With HSE06 on r2SCAN geometries, we obtain for an H atom (neighbours In at 1.72 Å (which has 4 O), In at 2.12 Å (3 O); nearest O at 2.83 and 3.07 Å) at an O vacancy holding one H (charge -1; as H on metal; the missing O was bonded to 2 In and 1 Zn; nearest metals In at 1.9 Å, Zn at 2.2 Å, In at 2.2 Å, Ga at 3.3 Å and Ga at 3.6 Å) in amorphous InGaZnO4 (remark: such values missed their lab check, which had only other elements; a learned potential made the glass; it may ionize in a larger cell; metals trap two of the electrons, and in HSE06 such forms are almost never as stable as charge +1; includes a lasting rearrangement of the glass) a quadrupole coupling C_Q of ²H of 0.079 MHz and a field-gradient asymmetry η of 0.05.